Calculated properties

[DD-RSH-CAM] MgZn3Se4 (P-43m, cubic), point defect N_i, ordered phase of the alloy (remark: the guest may have taken a host atom's site): distance from the N atom to its nearest neighbour, Se (charge +3) = 1.64 Å
[HSE06 ΔSCF on r2SCAN geometries] amorphous ternary oxide containing indium and zinc in a mole ratio of 1 to 1, O atom (neighbours Zn at 1.84 Å (which has 4 O), Zn at 1.86 Å (4 O), In at 2.05 Å (5 O); 3.91 Å from the defect) at interstitial H (charge -1; as H on metal; nearest metals Zn at 1.6 Å, In at 2.0 Å, Zn at 2.4 Å, Zn at 2.7 Å and Zn at 3.1 Å) (remark: not checked against measurements; a learned potential made the glass; usually not the lowest form at this charge; includes a lasting rearrangement of the glass; without the cell's charged background, about 0.2 eV higher per unit of positive charge): core-level O 1s binding-energy shift (relative to its element's mean in the defect-free film) = -0.47 eV
[rev-vdW-DF2] reaction PtCl2(CO)2* + Si* → PtCl(CO)2* + SiCl* on Si-terminated PtSi(011) (axes b < a < c) precovered with 15.8 Si per nm², simulation cell of 1.58 nm² in the surface plane (remark: this method missed its lab check on clean surfaces' barriers; the surface itself rearranges; an adsorbed state may be short-lived; the search may have missed a lower arrangement of the layer; a lower path, on which other bonds change too, may exist; the barrier may be too low, as DFT didn't follow the whole path; DFT didn't follow the whole path; further bonds break past the saddle): activation barrier from the separately adsorbed reactants = 1.09 eV
[HISS + one-dimensional multiphonon theory with HSE06 coupling] zinc-blende indium phosphide (F-43m, cubic), point defect Ru_In, net spin moment: 0 μB for charge +1, 1 μB for charge 0 (remark: from an extrapolated curve; other routes probably dominate; such values missed their lab check badly, and real capture can be far faster): direct multiphonon capture cross-section at 300 K (electron capture at charge +1) = 1.5e-21 cm²
[optB88-vdW//rev-vdW-DF2] decomposition of adsorbed CNH2 to adsorbed NH2 and adsorbed atomic carbon on Al/Co-terminated CoAl(110) (remark: not checked against measurements): reaction energy (each species adsorbed separately) = 0.18 eV
[r²SCAN] gallium nitride (P6_3mc, hexagonal), N knock-on, wurtzite phase, primary knock-on atom with 4 Ga nearest neighbors, 192-atom simulation cell, T = 0 K, initial velocity along [-0.37 1 -0.63 0.32], 20° from the vector to a nearest neighbor, aimed 0.7 Å wide of the Ga atom 1.8 Å ahead, one 29.7 eV recoil event (remark: not checked against measurements; may depend on the k-points and the cell's size): potential energy over the perfect crystal's (at the trajectory's highest frame) = 23.72 eV
[HSE06 on r2SCAN geometries] amorphous In2O3, O atom (bonded to 3 In; to 4 In without the defect; 1.90 Å from the defect) at an O vacancy (charge +2; the missing O was bonded to 4 In; nearest metals In at 2.3 Å, In at 2.5 Å, In at 2.5 Å, In at 2.7 Å and In at 3.7 Å) (remark: such values missed their lab check; a learned potential made the glass): quadrupole coupling C_Q of ¹⁷O = 5.93 MHz
[r²SCAN] tantalum nitride (P-62m, hexagonal), point defect Si_Ta, most stable of the symmetry-inequivalent sites, chemical-potential limits from the pure elements or the onset of spontaneous vacancies, other compounds neglected (remark: not checked against measurements; may not be converged with the cell's size): solution energy (Ta-rich, Si from bulk Si) = 2.92 eV, solution energy (N-rich, Si from bulk Si) = 0.22 eV
[PBEsol on r2SCAN geometries] fluorinated monoclinic HfO2(-111) surface with 18.3 F atoms per nm², one impact of a neutral 75 eV Ar atom, 0° incidence, line of flight 1.14 Å from F located 1.0 Å above the top and 1.30 Å from Hf located 0.5 Å under the top, surface temperature 0 K, at the frame of greatest force on the projectile (remark: not checked against measurements; one trajectory, not a mean): potential energy (relative to the slab at rest and the projectile far away) = 24.07 eV
[RPBE//r2SCAN+rVV10] initially unpassivated copper (100) surface with sulfur adsorbed to an areal density of 11.8 atoms/nm², removal of one surface atom as Cu(g), lateral cell area of 1.01 nm² (remark: not checked against measurements; a rebuilt layer, which a real surface needn't reach; an upper bound): removal energy (at the easiest site found, with any ligands taken from the surface) = 3.14 eV
[harmonic transition-state theory on RPBE//rev-vdW-DF2] the reaction Ru(CH2CHCH2)2(cod)* → Ru(cyclo[CCH2CH2CHCHCH2CH2CH])(CH2CHCH2)2* + H* on Ru(0001) precovered with 10.1 H per nm², 1.59 nm² cell, cod: 1,5-cyclooctadiene (remark: the search may have missed a lower arrangement of the layer; any barrier to entering the layer is left out; may be too fast, as any rise to the separated fragments isn't counted): log10 of the reaction probability per collision from the gas (300 °C, if the layer doesn't block it) = -24.5
[r2SCAN+rVV10] porous organosilicate glass (SiCOH) with two methyl groups to three Si (modelled as Si27C18O45H54), reaction Si-O + H2S → Si-SH + H-O of one molecule with one Si-O bond, at one 1.62 Å bond picked as typical, with the attacked Si bonded to 3 O and 1 C, and the leaving O to 2 Si at an angle of 141° to the bond, before the molecule comes (remark: the glass is a bond-switching model): Bader charge of the attacked Si = 3.15 e, Bader charge of the leaving O = -1.64 e